Calculated properties

monoclinic HfO2 (P21/c), B on Hf's site, charge -1, C1 symmetry, local vibrational mode: the 2nd highest of 3
functional: DFT (r2SCAN)
remark: its lab check passed, but had no case like this
harmonic frequency: 1139 cm^-1
harmonic LVM frequency for ¹⁰B instead of ¹¹B at the defect B site: 1177 cm^-1

α-cristobalite SiO₂(101) surface with 4.9 single silanol groups per nm², band of the O-H stretch of weakly hydrogen-bonded OH bonded to Si (the higher in wavenumber of 2 such; 2 modes per cell) at the reacting site after the step O-H* + HfCl4 → O-HfCl3* + HCl, 1.6 nm² cell
functional: r2SCAN+rVV10
remark: such values missed their lab check in r2SCAN+rVV10; the product may have lower forms
harmonic vibrational frequency (intensity-weighted average): 3780 cm^-1
harmonic frequency of the deuterated isotopologue (D replacing H): 2754 cm^-1

Si (elemental silicon), substitutional B dopant, charge -1, Td symmetry, local vibrational mode: the only one, 3-fold degenerate
functional: RPBE at r2SCAN's lattice
harmonic vibrational frequency (64-site supercell, single k-point): 624 cm^-1

4H-carborundum, P–N defect pair (P_{C}–Nᵢ), 4H polytype, charge 0, C1 symmetry, local vibrational mode: the highest of 2 found about its light atoms, an asymmetric C-N-Si stretch
functional: RPBE at r2SCAN's lattice
harmonic frequency: 1290 cm^-1